r2SCAN meta-GGA run on ordered SrAg2In1.5Al0.5 [P-4m2] finished: bulk over shear modulus = 6.52, transverse sound speed = 1.14 km/s, mean sound speed = 1.29 km/s, Debye temperature = 133 K